Simulation summary

| Formula | Space group | System | Method | Remark | Result |
|---|---|---|---|---|---|
| V_O near the Al2SiO5/GaN(0001) interface | - | GaN(0001)/a-Al2SiO5, Ga face, interface 1, 2.6 Å into a-Al2SiO5, site coordinated by 2 Si | TASK | one site in one model; a metastable level in HSE06; includes a wider rearrangement of the stack; not converged with the cell's size; a lower structure may be missing; the same calculation in HSE06 missed its lab check | defect transition level (+2/+1) above EV of GaN 2.21 eV |
| aluminum-doped Hf0.5Zr0.5O2, antipolar orthorhombic phase (Pbca), 12.5% of cation sites doped, 3.12% of oxygen sites vacant as compensation | - | coherent with the (001) plane of the polar phase at -2% biaxial strain, in its own most stable orientation, one SQS supercell (Hf14Zr14Al4O62) | r2SCAN+rVV10 | - | volume per cation site 32.50 Å3; average biaxial film stress σf (compressive negative) 0.5 GPa |
| reaction Ru(chd)(CO)3* → Ru(CO)3* + chd* on Ru(10-15) precovered with 5.9 NH per nm² | - | 1.69 nm² cell, chd: 1,3-cyclohexadiene | rev-vdW-DF2 | this method missed its lab check on clean surfaces' barriers; the layer rearranges into a higher form than its reference, and a lower one may exist; an adsorbed state may be short-lived; the search may have missed a lower arrangement of the layer; DFT didn't follow the whole path | energy barrier for the surface reaction from the adsorbed initial state 1.41 eV |
| pristine palladium (111) substrate | - | O atom (in C5MoO5; bonded to C; O-C 1.16 Å; one of 3 alike) of reacted Mo(CO)6 (split into C5MoO5 (on Pd) and CO (on Pd)), surface concentration Γ = 0.95 nm⁻² | r2SCAN ΔSCF on r2SCAN+rVV10 geometries | not checked against measurements; other products may be lower | core-level shift (CLS) of O 1s, after addition of the surface's pre-adsorption work function, with respect to O bound to C in the free hexacarbonylmolybdenum(0) molecule -3.23 eV; initial-state part of the O 1s shift (relative to O bonded to C in gaseous hexacarbonylmolybdenum, after adding the adsorbate-free surface's work function) -0.61 eV; final-state (screening) part of the O 1s shift (relative to O bonded to C in gaseous hexacarbonylmolybdenum, after adding the adsorbate-free surface's work function) -2.62 eV |
| ZB AlN containing 16.7% boron and 16.7% gadolinium (cation basis) | - | zero external stress, random alloy modelled by one Al32B8Gd8N48 SQS | DFT (PBEsol) | not checked against measurements; sensitive to the k-mesh or electronic state | energy relative to the wurtzite phase 50.2 meV per formula unit |
| ferroelectric HfO2 (space group Pca2_1) doped with lanthanum at 12.5% of the cation sites in clusters of neighboring atoms and compensated by vacancies at 3.12% of the oxygen sites | - | Pbcm-mediated uniform switching, O displaced through the metal planes, Hf28La4O62 supercell, no external stress | r2SCAN+rVV10 | not checked against measurements; the polar phase is strongly distorted | polarisation switching barrier 227.4 meV per formula unit; E_reversed − E_initial (dopants fixed in place) 0.1 meV per formula unit; c-axis spontaneous polarization, half the polarization change on switching 80.6 μC/cm2 |
| InMe3 adsorbed on Ge(110), with one H on each top Ge atom | - | coverage 0.74 per nm², intact | r2SCAN+rVV10 | not checked against measurements | energy of adsorption, negative when adsorption is favorable -0.49 eV |
| niobium | Im-3m, cubic | hafnium impurity atoms dissolved | optB86b-vdW on r2SCAN geometries | the same calculation in r2SCAN missed its lab check on differences between solutes | equilibrium vacancy-mechanism diffusion activation energy Q, measured from its lowest-energy site 3.09 eV |
| Pca2₁ ZrO2 with 12.5% Ce on the cation sites | - | ε = 0% (biaxial), (111) film, Zr28Ce4O64 SQS supercell, uniform P reversal, oxygen moving across the cation planes via a Pbcm structure | DFT (r2SCAN) | the same calculation in r2SCAN+rVV10 missed its lab check; real films switch at far lower fields | Ec (intrinsic, max. path slope, forward) 13.7 MV/cm; Ec (intrinsic, max. path slope, backward) 13.7 MV/cm |
| amorphous indium gallium zinc oxide with an atomic ratio of In:Ga:Zn = 2:3:1 | - | In atom (with a share of the trapped electrons; neighbours O at 2.17, 2.18, 2.19 and 2.20 Å; nearest metal Ga at 2.63 Å; 1.56 Å from the defect) at an O vacancy (charge 0; the missing O was bonded to 1 In, 2 Ga and 1 Zn; nearest metals In at 1.6 Å, Ga at 1.7 Å, Ga at 2.3 Å, Zn at 2.8 Å and Ga at 3.4 Å) | HSE06 ΔSCF on r2SCAN geometries | not checked against measurements; a learned potential made the glass | In 3d BE shift vs. mean In BE of the defect-free film -0.45 eV |
| m-zirconia | - | substitutional strontium on the zirconium site, total spin moment of 2 μB in the +2 charge state and 1 μB in the +1 charge state, with a metastable structure in the +1 charge state | HISS | the same atoms are lower as another defect; the host also self-traps holes; from an extrapolated curve; such barriers missed their lab check, and real ones can be far lower | classical h⁺ capture barrier (CCD curve crossing, q_initial = +1) 0.05 eV; hole capture barrier from Marcus theory (initial charge state +1) 0.05 eV |
| single palladium adatom supported on monolayer ZrS2 in the 1T phase | - | - | transition-state theory on PBEsol with r2SCAN+rVV10's prefactor | the same calculation in r2SCAN+rVV10 missed its lab check on barriers | jump rate per path along the easiest diffusion direction at 25 °C 0.00052 s⁻¹; jump rate per path along the easiest diffusion direction at 100 °C 0.77 s⁻¹; jump rate per path along the easiest diffusion direction at 250 °C 3200 s⁻¹; jump rate per path along the easiest diffusion direction at 400 °C 320000 s⁻¹ |
| α-gallium nitride | - | beryllium-sulfur pair (Be_Ga–S_N), minimum-energy configuration at every charge state | DFT (r2SCAN) | not checked against measurements | defect relaxation volume for q = 0 4.5 Å3; slope of the defect formation energy versus biaxial strain in the (001) plane (tensile positive) for charge state 0 -88 meV/%; dE_f/dε for uniaxial stress ∥ [100] (ε > 0 in tension, q = 0, min. over orientations) -39 meV/%; strain derivative of the defect formation energy for uniaxial stress along [100] (tensile strain positive), charge state 0, maximum over defect orientations -11 meV/% |
| iridium | Fm-3m, cubic | Ar bound to a monovacancy, Ar adjacent to 12 Ir | DFT (r2SCAN) | - | q_Bader(Ar) -0.08 e; Ar Bader volume 12.6 Å3 |
| amorphous indium gallium zinc oxide with an atomic ratio of In:Ga:Zn = 2:1:2 | - | O atom (bonded to 2 In and 2 Ga; 2.90 Å from the defect) at an O vacancy holding two H (charge +2; as one H on metal and a hydroxyl; the missing O was bonded to 2 In and 1 Zn; nearest metals In at 1.8 Å, Zn at 2.5 Å, Zn at 2.7 Å, In at 2.8 Å and Zn at 3.2 Å) | DFT (r2SCAN) | such values missed their lab check; a learned potential made the glass; the structure isn't a minimum in HSE06; includes a lasting rearrangement of the glass | ¹⁷O quadrupolar coupling constant C_Q 2.52 MHz; quadrupolar asymmetry parameter ηQ 0.52 |
| TaP | I41md | free-standing 0.57 nm thick (001) film, 4 atomic layers, unlike faces with the top one Ta-terminated, with 9 N atoms/nm² adsorbed in an ordered layer on the top face | PBEsol on rescaled r2SCAN geometries | this method missed its lab check on elements' work functions | (Φ_top + Φ_bottom)/2 6.10 eV |